Compound	Space group	System	Functional	Remark	Result
hydroxylated m-HfO2(-111) with terminal and bridging OH coverages of 2.3 and 2.3 nm⁻²	-	C atom (bonded to N and 3 C) of intact adsorbed tBuNH2, surface concentration Γ = 0.76 nm⁻²	HSE06 ΔSCF on r²SCAN+rVV10 geometries	its lab check passed, but had no case like this	core-level C 1s binding energy (from the vacuum level of the adsorbate-free surface, calibrated to one measured line) 291.36 eV
bare (0001)-oriented titanium surface	-	ordered monolayer of the carboxylic acid C11H5F17O2 (R-COOH → RCOO* + ½ H2, R = 1H,1H,2H,2H-perfluorodecyl), areal density 2.69 nm⁻², 1-molecule supercell	rev-vdW-DF2	not checked against measurements; r2SCAN+rVV10's magnetism here may be an artefact	work function of the uncoated surface 4.56 eV
Ru(0001) with no preadsorbed species	-	band of the symmetric Ru-Al stretch of Al bonded to three Ru (one mode per cell) at the reacting site after the step AlMe2* → AlMe* + Me* (earlier: AlMe3 monomer dissociates at its bond to Me), 1.0 nm² surface cell	rev-vdW-DF2	such values missed their lab check in r2SCAN+rVV10; one Me had left the Al atom beforehand, which the equation doesn't show; the product may have lower forms	harmonic wavenumber 322 cm-1
2H-MoTe2 (space group P63/mmc) with I replacing 1% of the Te atoms (2.6×10²⁰ cm⁻³)	-	bulk layered material, ordered neutral dopants, lattice constants fixed at pristine r2SCAN+rVV10 values, SOC neglected	LAK on r²SCAN+rVV10 geometries	not checked against measurements	shift of the valence band edge on doping (aligned at the host's cores) -0.012 eV; spectral weight kept by the valence band edge 99 %; share of the valence band edge on I 0.1 %; shift of the conduction band edge on doping (aligned at the host's cores) -0.025 eV; spectral weight kept by the conduction band edge 97 %; share of the conduction band edge on I 0.7 %
hydrogen-terminated GaN(000-1) surface	-	reaction SiH2(g) + H* → SiH3* (insertion in a surface bond) at a surface N atom, 75% H coverage of the top-layer atoms, lateral cell area 1.05 nm²	transition-state theory on r²SCAN+rVV10	not checked against measurements; a structure isn't fully relaxed	log10 of the rate of crossing the barrier in s⁻¹ (from the gas at 1 Torr, per free site, 1100 °C) 2.8
anatase TiO2 (I41/amd) with Ta at 3.12% of the Ti positions and a dopant density of 9.1 × 10²⁰ /cm³	-	periodic neutral impurities, r2SCAN lattice of the undoped host	r2SCAN meta-GGA	not checked against measurements	change from spin-orbit coupling in the Fermi level's depth in the band (undoped host with as many electrons in rigid bands) 0.000 eV
the reaction CH3Br* → CH3* + Br* on Si-terminated Mo5Si3(110)	-	-	harmonic transition-state theory on RPBE//rev-vdW-DF2	-	log10 of the backward rate constant in s⁻¹ (300 °C, per site at unit coverages) -2.0; log10 of the reaction probability per collision from the gas (300 °C) -4.9
bare (110)-oriented tungsten surface	-	N atom (bonded to 2 C and Zr, and to W of the surface; one of 2 alike) of intact adsorbed ZrCp(NMe2)3, surface concentration Γ = 0.88 nm⁻²	RPBE ΔSCF on r²SCAN+rVV10 geometries	not checked against measurements; partly dissociated, with a bond stretched by over 18%	core-level N 1s binding-energy shift (relative to N bonded to 2 C and Zr in gaseous ZrCp(NMe2)3, a mean over 3 such atoms, after adding the adsorbate-free surface's work function) 0.65 eV
parallel bilayer of GaSe-type AlSe on ZrS2 in AbC BccB stacking	-	bottom-up stacking notation, uppercase anions, strained into a commensurate 1×1 cell	DFT-LDA	not checked against measurements	valence band maximum relative to the vacuum above -6.029 eV; conduction band minimum relative to the vacuum above -5.387 eV
amorphous In-Ga-O with In:Ga = 1:2	-	Ga atom (bonded to 5 O at 1.85 to 2.10 Å), quenched structure 7, no defects	LAK on r²SCAN geometries	such values missed their lab check; a learned potential made the glass	quadrupole coupling C_Q of ⁷¹Ga -28.5 MHz
amorphous phase of La2Si2O7	-	one N2 molecule, in the limiting constriction of one cell, whose centre lies 1.68 Å from the nearest atom of the undistorted network, shortest contact 2.44 Å for N···O	transition-state theory on r²SCAN+rVV10	not checked against measurements; a learned potential made the glass; bonds of the glass change; what the saddle joins is unconfirmed; the barrier is only a lower bound for its path; one of the path's saddles is unconfirmed, so the barrier may be too low; uncertain by an order of magnitude or more; a real film may be far more permeable	log10 of the permeability in mol/(m s Pa) (that cell's, dilute gas, 25 °C) -53.1; log10 of the permeability in mol/(m s Pa) (that cell's, dilute gas, 200 °C) -39.1; log10 of the permeability in mol/(m s Pa) (that cell's, dilute gas, 400 °C) -31.9; log10 of the permeability in mol/(m s Pa) (that cell's, dilute gas, 900 °C) -24.6
trinickel silicide	Pm-3m	vacancy-mediated manganese diffusion, Ni-site substitutional–vacancy pair, vacancy also on the Ni site	PBEsol on r²SCAN geometries	not checked against measurements	solute-vacancy binding energy (positive if they attract) 0.03 eV
Ge(110) with a full H monolayer, one per outermost Ge, plus 17.7 adsorbed O per nm²	-	removal of one surface atom as GeO(g), 1.36 nm² supercell	RPBE//r²SCAN+rVV10	not checked against measurements; a rebuilt layer, which a real surface needn't reach; an upper bound	removal energy (at the easiest site found, with any ligands taken from the surface) 2.04 eV
reactant complex of the gas-phase ligand exchange SiH3N(CH3)2 + Ga(CH3)3 → SiH2(CH3)(N(CH3)2) + GaH(CH3)2	-	spin-zero state	ωB97X-D3(BJ)	-	Ga-H distance (bond that the reaction forms) 3.28 Å; Ga-H Mayer bond order (bond that the reaction forms) 0.00
rearranged form of amorphous Al2O3 with F	-	one impact of a neutral 50 eV Ar atom, incident along the normal, aimed at a point 0.1 Å from the highest Al atom, on a line that passes 0.84 Å from F 1.3 Å above the top and 0.10 Å from Al at the top, slab at 0 K, depths below the host's highest atom, negative above it	r²SCAN molecular dynamics	one trajectory, not a mean; a learned potential made the glass	kinetic energy of the slab (at 511.5 fs) 8.53 eV
MoSe2 monolayer on a polar CuBiP2Se6 monolayer	-	2×2 on 1×1 supercell, polar layer strained to match, on reversing its polarization from pointing away from MoSe2 to pointing toward it	rev-vdW-DF2	not checked against measurements; sensitive to the choice of valence shells	change in energy -1.03 meV/Å²
a single Ta adatom on bare WC(0001), ending in W	-	-	transition-state theory on RPBE with r²SCAN+rVV10's prefactor	the same calculation in r2SCAN+rVV10 missed its lab check on barriers	rate per path of hopping in the easiest direction (25 °C) 990000 s⁻¹; rate per path of hopping in the easiest direction (100 °C) 1.9e+07 s⁻¹; rate per path of hopping in the easiest direction (250 °C) 5.4e+08 s⁻¹; rate per path of hopping in the easiest direction (400 °C) 3.5e+09 s⁻¹
low-density amorphous InGaZnO4 (5.24 g/cm³)	-	O atom (neighbours Ga at 1.86 Å (which has 3 O), Zn at 1.99 Å (4 O), In at 2.09 Å (5 O); 2.78 Å from the defect) at an O vacancy (charge 0; the missing O was bonded to 2 Ga and 1 Zn; nearest metals Ga at 1.3 Å, Ga at 1.5 Å, Zn at 3.1 Å, Ga at 3.9 Å and In at 3.9 Å), spectral broadening 1 eV, measured ZnO peak used as the energy calibration standard	r²SCAN with a full core hole	not checked against measurements; a learned potential made the glass	peak cross-section of the O K-edge absorption (1st of 4 peaks) 1.04 Mb; peak cross-section of the O K-edge absorption (2nd of 4 peaks) 0.68 Mb; peak cross-section of the O K-edge absorption (3rd of 4 peaks) 0.61 Mb; peak cross-section of the O K-edge absorption (4th of 4 peaks) 0.45 Mb
interstitial H near the interface of SiO2 on relaxed Si0.25Ge0.75(001)	-	1.0 Å into amorphous SiO2 from interface 2, bonded to 1 Ge + 1 Si at charge +1 and to 1 Si at charge -1	TASK	one site in one model; shallow levels aren't counted; its depth differs with its charge	stable charge with the Fermi level at the VBM of Si0.25Ge0.75 1 e; stable charge with the Fermi level at the CBM of Si0.25Ge0.75 -1 e
N diffusion along the Σ5 (001) twist grain boundary in fcc Ir	-	-	r2SCAN meta-GGA	this method missed its lab check	energy of the substitutional N above the most stable state of N there 0.92 eV; energy of the interstitial N above the most stable state of N there 0.00 eV
HfZrO4	Pc	Y on Zr's site next to Y on Zr's site, an ordered alloy, in its lowest form at each charge	HSE06 hybrid DFT	not checked against measurements	lowest principal value of the elastic dipole (positive if it expands the crystal) (charge 0) 11.2 eV; middle principal value of the elastic dipole (positive if it expands the crystal) (charge 0) 27.1 eV; highest principal value of the elastic dipole (positive if it expands the crystal) (charge 0) 31.3 eV
monolayer WSe2 on a polar monolayer of CuBiP2Se6	-	2×2 on 1×1 cells, the polar layer strained to fit, the polar layer's dipole away from WSe2, which lies on its side without the Cu	rev-vdW-DF2	not checked against measurements; sensitive to the choice of valence shells	interlayer binding energy 17.35 meV/Å²; interlayer spacing between the facing atomic planes 3.380 Å
amorphous In-Ga-O with In:Ga = 1:1	-	In atom (with a share of the trapped electrons; neighbours O at 2.12, 2.14, 2.20 and 2.25 Å; H at 1.80 Å; nearest metal In at 3.10 Å; 1.8 Å from the defect) at an O vacancy with one H 2.6 Å away (charge -1; as H on metal; the missing O was bonded to 2 In and 1 Ga; the metals nearest to the vacant site are Ga at 1.6 Å, In at 1.9 Å, In at 2.0 Å, Ga at 3.6 Å and In at 3.7 Å)	LAK on r²SCAN geometries	such values missed their lab check, which had only other elements; a learned potential made the glass; metals trap two of the electrons, and in HSE06 such forms are almost never as stable as charge +1	quadrupole coupling C_Q of ¹¹⁵In -288 MHz; field-gradient asymmetry η 0.63
HfN	Fm-3m	free-standing 0.76 nm diameter [100] nanowire, 18 atoms per repeat, as Hf9N9	RPBE on rescaled r²SCAN geometries	-	density of states at the Fermi level 0.454 states/(eV atom)
isolated nickel adatom on the (111) surface of gold subjected to 3% tensile biaxial strain	-	-	r²SCAN+rVV10	not checked against measurements; functionals disagree on its spin	hopping diffusion barrier in the easiest direction 0.113 eV; barrier for exchange with a surface atom 0.299 eV
WCl5/fluorinated β-Ga2O3(010) (F_t 2.9 nm⁻², F_br 8.7 nm⁻²)	-	intact molecule, surface coverage 0.73 nm^-2	r²SCAN+rVV10	the surface is metastable, as it has a lower form; at best metastable, as a reacted form is lower in r2SCAN+rVV10; a bond of the surface opens	net Bader charge on the adsorbate -0.11 e; vacuum level shift on adsorption 0.28 eV; magnitude of the adsorbate's Hirshfeld spin moment 1.00 μB
2H-tungsten diselenide	P6_3/mmc	complex formed by oxygen replacing selenium and tantalum replacing tungsten, 2H phase, at the experimental lattice parameters, q = -1	r2SCAN meta-GGA	-	Bader charge of W (mean over 2 atoms 2.4 Å from the defect's centre) 1.25 e; Bader charge of Se (one atom 2.5 Å from the defect's centre) -0.61 e; Bader charge of Se (mean over 2 atoms 2.8 Å from the defect's centre) -0.65 e; Bader charge of Se (mean over 2 atoms 3.4 Å from the defect's centre) -0.64 e; Bader charge of W (mean over 2 atoms 3.5 Å from the defect's centre) 1.07 e; Bader charge of Se (mean over 2 atoms 3.5 Å from the defect's centre) -0.57 e
polar orthorhombic (space group No. 29) HfO2 with Sr on 3.12% of cation sites, compensating V_O on 1.56% and uncompensated V_O on 1.56% of O sites	-	unstressed, one Hf31SrO62 SQS, uniform polarization inversion, polar → tetragonal → reversed polar	DFT (PBEsol)	not checked against measurements; the tetragonal structure is distorted	switching barrier 68.8 meV per formula unit; energy of the reversed state relative to the start, with the dopants left in place 34.3 meV per formula unit; spontaneous polarization (half the charge switched along c) 49.7 μC/cm²
diamond (carbon)	-	mercury on a lattice site, charge +1, spin 3/2, about Td symmetry, nucleus: Hg with 4 C at 1.94 Å, part of the defect, 1.94 Å from the atom with the most spin	HSE06 hybrid DFT	-	net spin on the atom (in its Voronoi cell) 0.380 electrons; net s spin on the atom (in its PAW sphere) -0.036 electrons; net p spin on the atom (in its PAW sphere) 0.425 electrons; net d spin on the atom (in its PAW sphere) 0.184 electrons
single Sn atom adsorbed on Rh(111)	-	-	DFT (PBEsol)	-	distance to the nearest Rh atom (at its lowest site) 2.62 Å; height above the clean surface's outermost atom (at its lowest site) 2.12 Å; Bader charge (at its lowest site) 0.56 e; magnitude of its Hirshfeld spin moment (at its lowest site) 0.00 μB; energy in the hcp hollow less that in the fcc hollow -0.012 eV
the reaction Al(CH3)2(Cp)* → Al(CH3)(Cp)* + CH3* on Al/Cu-terminated θ-CuAl2(101)	-	-	rev-vdW-DF2	this method missed its lab check	activation barrier from the adsorbed reactant 0.19 eV; energy of the transition state relative to the gas-phase reactant -1.04 eV
SiH3SiH2 adsorbed on Si-terminated NbSi2(10-12) precovered with 7.8 CH3 per nm²	-	1.53 nm² cell	rev-vdW-DF2	the surface itself rearranges; the layer rearranges into a higher form than its reference, and a lower one may exist; may include a further rebuilding of the surface	net Bader charge on the adsorbate -0.54 e; work function change on adsorption 0.15 eV; highest harmonic wavenumber of the adsorbate 2146 cm-1